Simulation summary

R-3m RbLaO2(10-14) on I-42d CuInS2(110) by r2SCAN+rVV10 with HSE06 band edges -> VBO (RbLaO₂ relative to CuInS₂) -0.530 eV, CBO (RbLaO₂ relative to CuInS₂) 3.03 eV
MgTe(101̄0) deposited on TeO₂(100) by r2SCAN+rVV10 with HSE06 band edges -> VBO (MgTe relative to TeO₂) 1.54 eV, CBO (MgTe relative to TeO₂) 0.524 eV
cubic SrZrO₃(100) deposited on HgCdTe₂(001) [zincblende (100)] by r2SCAN+rVV10 with HSE06 band edges -> VBO (SrZrO₃ relative to HgCdTe₂) -1.57 eV, CBO (SrZrO₃ relative to HgCdTe₂) 2.84 eV
CuInTe₂(103) deposited on Si(100), coincidence cell 2 by r2SCAN+rVV10 with HSE06 band edges -> VBO (CuInTe₂ relative to Si) 0.208 eV, CBO (CuInTe₂ relative to Si) -0.0768 eV